Calculated properties

| crystal | symmetry | method | E_form [eV atom⁻¹] |
|---|---|---|---|
| TaMoN2 | #174 | r2SCAN | -0.75 |
| TiW2 | #69 | SevenNet-l3i5 (machine-learned potential) | -0.01 |
| B2NP | #160 | PBEsol | -0.35 |
| NaAg3Ta2Sb2O12 | #146 | SevenNet-0 (machine-learned potential) | -1.65 |